First-principles data

| Crystal | System | Method | Remark | Spin-up resistance-area product [fΩ m²] | Specific resistance, ↓ spin channel only [fΩ m²] |
|---|---|---|---|---|---|
| Mn substituting for Al at the Σ3 (112)[1-10] symmetric tilt grain boundary in CsCl-type RuAl | 2.29 solute atoms per nm² | r2SCAN + Landauer transport | this method missed its lab check on pure metals' clean boundaries; what a magnetic solute adds depends strongly on the functional; the functionals differ on the solute's moment; may not be converged | 1.91 | 1.72 |
| Co-doped (112̄1)[11̄00] symmetric tilt grain boundary in hcp Ru | solute in place of Ru, solute density per area 1.19 nm⁻² | LDA + Landauer transport | the same calculation in r2SCAN missed its lab check on pure metals' clean boundaries; what a magnetic solute adds depends strongly on the functional; the functionals differ on the solute's moment; may not be converged; its magnetic state is unsure | 0.837 | 0.837 |
| (224̄3) symmetric tilt grain boundary about the [11̄00] axis in hcp Ti | - | PBEsol + Landauer transport | the same calculation in r2SCAN missed its lab check; its magnetic state is unsure | 5.21 | 5.21 |
| Co at the symmetric Σ11 (113)[11̄0] tilt GB in face-centered cubic Cu | solute in place of Cu, solute density per area 1.18 nm⁻² | r2SCAN + Landauer transport | this method missed its lab check on pure metals' clean boundaries; the solute hardly binds there; the solute's site lies off the boundary plane; the functionals differ widely on the added resistance; what a magnetic solute adds depends strongly on the functional; may not be converged | 0.130 | 0.221 |